Task: estimate the harmonic transition-state theory on r2SCAN+rVV10//rev-vdW-DF2 result for the dissociation of adsorbed RuF5 into adsorbed RuF4 and F on C2H5-precovered Ru(0001) (4.9 C2H5 per nm²) (1.02 nm² cell) (remark: the same calculation in rev-vdW-DF2 missed its lab check on clean surfaces' barriers; the layer has a lower arrangement that the search missed; the search may have missed a lower arrangement of the layer; any barrier to entering the layer is left out; may be too fast, as any rise to the separated fragments isn't counted; further bonds break past the saddle).
Answer: common logarithm of the reaction probability per surface collision from the gas phase at 300 °C, layer blocking not included 0.0

Q: What does DFT-r2SCAN give for the B_Ge-Sb_Si associate in zinc-blende Si0.5Ge0.5 in F-43m (an ordered alloy, charge 0) (remark: such values missed their lab check; one k-point can split like atoms by about 0.3 eV)?
A: The Si 2p binding-energy shift from the defect-free crystal in the initial-state approximation (average of 3 atoms 2.6 Å from the defect center) is -0.05 eV, the Ge 2p binding-energy shift from the defect-free crystal in the initial-state approximation (average of 3 atoms 3.3 Å from the defect center) is 0.29 eV, the Ge 2p binding-energy shift from the defect-free crystal in the initial-state approximation (average of 5 atoms 4.0 Å from the defect center) is 0.00 eV, the Ge 2p binding-energy shift from the defect-free crystal in the initial-state approximation (average of 3 atoms 4.7 Å from the defect center) is -0.09 eV, the Si 2p binding-energy shift from the defect-free crystal in the initial-state approximation (average of 3 atoms 5.2 Å from the defect center) is 0.10 eV and the Si 2p binding-energy shift from the defect-free crystal in the initial-state approximation (average of 2 atoms 5.5 Å from the defect center) is -0.09 eV.